{"formula": "one Xe atom on free-standing monolayer h-BN with a 16-atom hole (four rings, fused as in pyrene) whose 10 rim atoms each carry one H", "case": "the relaxed defect's two sides differ, and one is called the upper", "xc": "r2SCAN+rVV10", "zero-point vibrational energy (ZPVE) correction at the penetration transition state, referenced to the free gas [eV]": 0.007}
{"formula": "zircon-type hafnium(IV) silicate", "case": "defect pair of a fluorine-for-oxygen substitution and a phosphorus-for-silicon substitution, charge +1, spin 1/2, about Cs symmetry, nucleus: Si with 4 O at 1.62 to 1.65 Å, 2.71 Å from the atom with the most spin", "xc": "r2SCAN on HSE06 geometries", "remark": "this charge is never the stable one; the isotropic part lacks core polarization", "²⁹Si isotropic hf coupling (Axx + Ayy + Azz)/3 [MHz]": 18.0, "silicon-29 dipolar hyperfine coupling constant (A∥ − A_iso)/2 [MHz]": -0.92}
{"formula": "single Cl atom on free-standing monolayer 1H-MoS2 with O substituting one S in the top layer", "xc": "RPBE-D3(0) on r2SCAN+rVV10 geometries", "remark": "r2SCAN+rVV10 missed the one such barrier measured; bonds of the sheet break open; new bonds form within the sheet; the atom probably desorbs more easily than it passes; partly strain, at r2SCAN+rVV10's lattice constant", "ΔE‡ for passage from above, landing-site reference [eV]": 7.46, "permeation barrier from below, referenced to the landing site [eV]": 7.46}
{"formula": "zinc-blende AlAs", "sg": "F-43m", "case": "C on As's site next to interstitial H, charge -2", "xc": "r2SCAN meta-GGA", "q_Bader(Al) averaged over 2 atoms 1.4 Å from the defect center [e]": 2.11, "q_Bader(Al) averaged over 2 atoms 2.9 Å from the defect center [e]": 2.07, "q_Bader(As) averaged over 2 atoms 3.2 Å from the defect center [e]": -1.97, "q_Bader(As) averaged over 2 atoms 3.3 Å from the defect center [e]": -1.97, "q_Bader(Al) averaged over 2 atoms 3.6 Å from the defect center [e]": 1.99, "q_Bader(As) averaged over 2 atoms 4.0 Å from the defect center [e]": -1.93}
{"formula": "amorphous In-Zn-O with In:Zn = 5:1", "case": "O atom (bonded to 3 In; 3.88 Å from the defect) at an O vacancy holding one H (charge -1; as H on metal; the missing O was bonded to 4 In; nearest metals In at 2.0 Å, In at 2.2 Å, In at 2.3 Å, In at 2.4 Å and Zn at 3.3 Å)", "xc": "r2SCAN meta-GGA", "remark": "such values missed their lab check; a learned potential made the glass; it may ionize in a larger cell; metals trap two of the electrons, and in HSE06 such forms are almost never as stable as charge +1", "¹⁷O quadrupolar coupling constant C_Q [MHz]": 5.16, "quadrupolar asymmetry parameter ηQ": 0.34}
{"formula": "ordered Hf0.5Zr0.5O2", "sg": "Pc", "case": "defect pair of a tantalum-for-hafnium substitution and a vacancy on the zirconium sublattice, polar orthorhombic phase, Hf and Zr in alternate (001) planes, charge -3", "xc": "r2SCAN meta-GGA", "Bader effective charge of an individual O atom at a distance of 3.0 Å from the defect center [e]": -1.23, "Bader effective charge of an individual Zr atom at a distance of 3.0 Å from the defect center [e]": 2.63, "Bader effective charge of an individual O atom at a distance of 3.1 Å from the defect center [e]": -1.28, "Bader effective charge of an individual O atom at a distance of 3.2 Å from the defect center [e]": -1.30, "Bader effective charge of an individual Zr atom at a distance of 3.3 Å from the defect center [e]": 2.62, "Bader effective charge of an individual O atom at a distance of 3.6 Å from the defect center [e]": -1.32}
{"formula": "cubic yttrium(III) oxide", "case": "defect pair of an interstitial hydrogen atom and an interstitial hydrogen atom, charge 0, C1 symmetry, local vibrational mode: the 2nd highest of 6", "xc": "r2SCAN meta-GGA", "remark": "the structure may be metastable in r2SCAN", "harmonic vibrational frequency [cm⁻¹]": 1233, "harmonic frequency with both H atoms of the defect replaced by D [cm⁻¹]": 881}
{"formula": "orthorhombic (Pca2_1) Hf0.5Zr0.5O2(001) ferroelectric capacitor with Mo(110) electrodes at zero bias", "case": "8 cation planes thick, ordered alloy, bcc Mo strained to fit the film, abrupt single-domain model, polarization counted from cubic fluorite, with 1 O removed for each outermost cation at its top interface, at the bottom electrode", "xc": "PBEsol on r2SCAN+rVV10 geometries", "remark": "the same calculation in r2SCAN+rVV10 missed its lab check; includes any change in the interface's bonding", "electron barrier change ΔΦn upon polarization switching (away from the electrode minus toward it) [eV]": -0.21}
{"formula": "ZnSe (zinc monoselenide)", "case": "silicon-for-selenium substitution, neutral, 2 unpaired electrons", "xc": "r2SCAN + T-matrix", "remark": "not checked against measurements; leaves out scattering by the defect's spin or reorientation; rough, as its electronic state depends on the k-points", "f_res,min from the phonon scattering phase shifts, sharp or broad resonance [THz]": 1.0}
{"formula": "the reaction Nb(Cp)* → Nb(cyclo[CCHCHCHCH])* + H* on Si-terminated NbSi2(10-12) precovered with 15.6 Si per nm²", "case": "1.53 nm² cell", "xc": "optB88-vdW//rev-vdW-DF2", "remark": "the same calculation in rev-vdW-DF2 missed its lab check on clean surfaces' barriers; the surface itself rearranges; the layer rearranges into a lower form than its reference; an adsorbed state may be short-lived; the layer has a lower arrangement that the search missed; the saddle has no imaginary mode on a rigid slab; counts from the reactant's rearranged layer; the layer is metastable; the barrier may be too low, as DFT didn't follow the whole path; the saddle is mainly another motion than the bond's breaking", "activation barrier relative to the adsorbed reactant [eV]": 1.57}
{"formula": "reaction MoCp2Cl2* → Mo(cyclo[CCHCHCHCH])CpCl2* + H* on Mo(110) precovered with 5.7 CH3 per nm²", "case": "1.75 nm² cell", "xc": "harmonic transition-state theory on r2SCAN+rVV10//rev-vdW-DF2", "remark": "the same calculation in rev-vdW-DF2 missed its lab check on clean surfaces' barriers; an adsorbed state may be short-lived; may be too fast, as any rise to the separated fragments isn't counted", "log10 of the forward rate constant in s⁻¹ at 200 °C": 11.2, "log10 of the forward rate constant in s⁻¹ at 300 °C": 11.6, "log10 of the forward rate constant in s⁻¹ at 400 °C": 11.9}
{"formula": "hydroxylated (101) face of α-cristobalite SiO2 with 4.9 OH nm⁻² present as single silanols", "case": "band of the antisymmetric C-H stretch of CH3 bonded to N (the lower in wavenumber of 2 such; 3 modes per cell) at the reacting site after the step O-SiMe3* + Sn(NMe2)4 → O-Sn(NMe2)3* + SiMe3(NMe2) (earlier: SiMe3(NMe2) binds at O-H and loses NMe2 as HNMe2), 1.6 nm² cell", "xc": "DFT (PBEsol)", "remark": "the product may have lower forms", "mean length of the bonds involved in the stretch [Å]": 1.107}